{"compound": "amorphous InGaZnO₄ quenched at 3 K/ps", "system": "O atom (bonded to 1 In, 2 Ga and 1 Zn; 2.82 Å from the defect) at an O vacancy (charge +2; the missing O was bonded to 2 In, 1 Ga and 1 Zn; nearest metals In at 2.3 Å, Zn at 2.4 Å, In at 2.4 Å, Ga at 2.7 Å and Zn at 3.2 Å)", "method": "HSE06 on r²SCAN geometries", "remark": "such values missed their lab check; a learned potential made the glass", "¹⁷O quadrupolar coupling constant C_Q [MHz]": -3.65}